{"compound": "Ir on free-standing pristine 1L 1H-WSe2 under +4% biaxial strain (tensile)", "system": "at the minimum-energy position", "method": "r2SCAN+rVV10", "distance from the sheet's mid-plane [Å]": 0.00, "Bader charge of Ir [e]": -0.21, "Hirshfeld moment of Ir [μB]": 0.07, "net spin moment [μB]": 1, "shortest Ir-Se distance [Å]": 2.42, "shortest Ir-W distance [Å]": 2.46}